Simulation summary

2H-CrS2 | TASK (remark: doubtful: a missing or small moment may come from starting with too little spin, or none) | theoretical VBM–CBM gap 0.53 eV
MgCdS2 (I-42d) | hybrid DFT (HSE06) | theoretical VBM–CBM gap 3.25 eV